First-principles data

r2SCAN+rVV10//rev-vdW-DF2 gives the ligand dissociation step Ir(acac)(CO)$_2$(ad) → acac(ad) + Ir(CO)$_2$(ad) on the (111) facet of Ir (acac: acetylacetonate) (remark: this method puts whole depositions too far uphill) a ΔE$_r$ (each adsorbed species calculated separately) of 0.35 eV.
RPBE//rev-vdW-DF2 gives the reaction Ir(CH2CCH2)* → Ir* + CH2CCH2* on Si-terminated IrSi(011) (axes b < a < c) (remark: this method puts whole depositions too far uphill) a ΔE$_r$ (each adsorbed species calculated separately) of 0.63 eV.
HSE06-D3(BJ)//r2SCAN+rVV10 gives the reaction O-H* + HfCpCl3 → O-Hf(C5H5)Cl2* + HCl (HfCpCl3 = trichloro(cyclopentadienyl)hafnium) on amorphous SiO$_2$ with a methylated surface, used as a model of SiOCH, having 2.8 Si-CH$_3$ and 1.4 OH per square nanometer (slab cell with a surface area of 1.45 nm²) (remark: not checked against measurements; one patch of a glass that a learned potential made; the slab may have a lower form) a reaction energy before product desorption, relative to the separated reactants of -0.75 eV, a reaction energy between isolated reactants and isolated products of -0.40 eV and a byproduct desorption energy, E$_{des}$ of 0.35 eV.
RPBE//rev-vdW-DF2 predicts that the step in which adsorbed CH$_3$CH$_2$OH and adsorbed Cl react to give adsorbed CH$_3$CH$_2$O and adsorbed HCl on Ru(0001) (remark: not checked against measurements) has a ΔE$_r$ (each adsorbed species calculated separately) of 1.25 eV.